Calculated properties

PBEsol ΔSCF on r2SCAN+rVV10 geometries run on pristine β-Si₃N₄(0001), C atom (bonded to H and 2 C; C-C 1.38 to 1.42 Å) of intact adsorbed HfCp(NMe2)3, θ = 0.67 nm⁻² (remark: its lab check passed, but had no case like this; the surface is metastable, as it has a lower form; partly dissociated, with a bond stretched by over 18%; at best metastable, as a reacted form is lower; less sure, as electrons probably drifted into a level that the hole pulls down) finished: core-level C 1s binding energy (from the vacuum level of the adsorbate-free surface, calibrated to one measured line) = 290.42 eV